Calculations on a defect pair of a Na-for-Sn substitution and an Y-for-Sn substitution (Na(Sn)–Y(Sn)) in tetragonal SnO with hybrid DFT (HSE06) yield a complex binding energy (energy released on pairing) for (Na(Sn)-Y(Sn))× from Na(Sn)′ + Y(Sn)• of 0.23 eV.

Calculations on a C1 Nb1(0001) slab in P6₃/mmc (terminated by half a plane of Nb over C, Nb, C, Nb and C) with DFT (r2SCAN) yield an outward displacement of the outermost Nb atoms relative to the slab centre of -0.30 Å.

Calculations on an As1 Ge1 Se1(100) slab in C2/m (terminated by Se over As) with r2SCAN+rVV10 yield an outward displacement of the outermost Se atoms relative to the slab centre of 0.05 Å.

With r2SCAN with HSE06 band edges, we obtain for a Cl-for-O substitution (Cl(O)) in O4 Pd1 S1 in C2/c (site 8f at 0.01 0.22 0.09) a zero-phonon line for hole capture in charge state 0 of 1.59 eV, an E_rel (h⁺ capture at q = 0) of 0.84 eV, a ⟨ħω⟩ (h⁺ capture, initial q = 0) of 30 meV, a lower bound on the Huang–Rhys factor S for hole capture in charge state 0 of 28.2, a classical energy barrier for hole capture by multiphonon emission at charge 0 of 0.17 eV and an emission maximum assuming radiative hole capture by a center of charge 0 of 0.75 eV.

With DFT (r2SCAN), we obtain for a chemically disordered alloy of CrₓTi₁₋ₓN (x = 0.25) in Fm-3m a mean nearest-neighbour Cr–N distance of 2.09 Å and a mean nearest-neighbour Ti–N distance of 2.11 Å.

With DFT (r2SCAN), we obtain for a Ga2 Mg1 Sc2(110) slab in P4/mbm (terminated by half a plane of Mg over Sc) an E_surf of 1.48 J m⁻².

Calculations on a neutral B monovacancy (V(B)) in B1 Co4 Y1 in P6/mmm (B-rich) with DFT (r2SCAN) yield a formation energy of 1.66 eV.

Calculations on a (110)-oriented surface of malayaite (CaSnSiO₅) (terminated by O over CaSiO) with DFT (r2SCAN) yield an energy of filled surface states above the top of the valence band of 1.10 eV, a depth of empty surface states below the conduction band minimum of 0.32 eV and a tensile surface stress τ averaged over in-plane directions of 2.0 N/m.

With DFT (r2SCAN), we obtain for Al on Zr's site next to N on O's site in monoclinic ZrO2 in P21/c a minimum energy found with respect to the nearest pair for charge -2 and defect–defect distance 4.63 Å of -0.23 eV and a minimum energy found with respect to the nearest pair for charge -2 and defect–defect distance 4.94 Å of -0.17 eV.

Calculations on a Bi2 Li3 Pr1(10-10) slab in P-3m1 (terminated by Li (out of LiBi) over Bi (out of LiBi) and LiPr) with DFT (r2SCAN) yield a tensile surface stress τ averaged over in-plane directions of 0.6 N/m.

With DFT (r2SCAN), we obtain for a neutral Co vacancy in CoUS3 in Pnma (Co-rich) an unrelaxed formation energy E_f of 1.29 eV and a Δμ_tot of -3 μB.

Calculations on a S monovacancy (V(S)) in Al2 Mg1 S4 in R-3m (site 6c at 0 0 0.3) with r2SCAN+rVV10 with HSE06 band edges (remark: further charges may be stable) yield a no-phonon line energy for electron trapping by the defect in charge state +2 of 1.62 eV and a Franck–Condon shift for electron capture at charge +2 of 1.33 eV.

With DFT (r2SCAN), we obtain for the (33-1) surface of Zn3TeS2 in Cc (ending in Zn2TeS2 over Zn, from the bulk band edges) an EA of 3.73 eV.

With DFT (r2SCAN), we obtain for Cu2 Nb1 Pd9 in P4/mmm a formation energy per atom of -0.20 eV per atom.

With r2SCAN+rVV10 with HSE06 band edges, we obtain for a F-for-S substitution (F(S)) in Ag2 In2 S3 Se1 in C2 (site 2b at 0 0.25 0.5, in the growth that favours it most) (remark: further charges may be stable) a defect formation energy E^f for a mid-gap Fermi level of 1.01 eV.

With DFT (r2SCAN), we obtain for a S3 Sc4(201) slab in Cmmm (terminated by S3 Sc4 over S3 Sc4) an E_surf of 0.72 J m⁻².

With r2SCAN with HSE06 band edges, we obtain for a Cu-for-Zn substitution (Cu(Zn)) in 4H-ZnS (site 2b at 1/3 2/3 0.25, in the growth that favours it most) (remark: further charges may be stable) an E_form at the VBM (q = +2) of 1.42 eV, an E_form at the VBM (q = 0) of 0.59 eV and an E_form at the VBM (q = -1) of 1.75 eV.

With DD-RSH-CAM, we obtain for a Li-for-Cd substitution (Li(Cd)) in cubic CdTe (remark: further charges may be stable) a (+/-) level relative to the valence band maximum of 0.13 eV and a (+/-) level's depth below the conduction band minimum of 1.84 eV.

Calculations on Mg3 O11 Ta6 in P-3m1 with DFT (r2SCAN) yield a nearest-neighbour bond length d(Mg–O) of 1.98 Å and a nearest-neighbour bond length d(Ta–O) of 2.08 Å.

Calculations on N on O's site in Pr5Si2O8(SeO3)3F in P-1 (site 2i at 0.36 0.67 0.09, in the growth that favours it most) with r2SCAN with HSE06 band edges yield a defect formation energy E^f for a mid-gap Fermi level of 3.13 eV.

Calculations on a Se antisite on the Cd site (Se(Cd)) in zinc-blende CdSe in F-43m with r2SCAN+rVV10 with HSE06 band edges yield a no-phonon line energy for electron trapping by the defect in charge state +1 of 1.00 eV, a Franck–Condon shift for electron capture at charge +1 of 0.47 eV, a ⟨ħω⟩ (e⁻ capture, initial q = +1) of 18 meV, a lower limit on the Huang–Rhys factor for electron capture by a center of charge +1 of 25.7, a classical barrier for electron capture by multiphonon emission at a center of charge +1 of 0.15 eV and a free-to-bound emission peak (radiative electron capture, initial q = +1) of 0.53 eV.

With DFT (r2SCAN), we obtain for a dilute La solute in SrRuO3 in I4/mcm (remark: it replaces Sr; with a chemical potential of -5.42 eV for the replaced atom) an enthalpy of solution from the pure element of -7.24 eV.

Calculations on a Sn-for-Sb substitution (Sn(Sb)) in half-Heusler DyPtSb (in the growth that favours it most) with r2SCAN with HSE06 band edges yield an E_form at the VBM (q = 0) of -0.06 eV and an E_form at the VBM (q = -1) of -0.05 eV.

With r2SCAN with HSE06 band edges, we obtain for a W-for-Nb substitution (W(Nb)) in Mg2 N3 Nb1 in C2/c (remark: further charges may be stable) an unpaired electron number in the q = +1 state of 0.00 and an unpaired electron number in the q = 0 state of 1.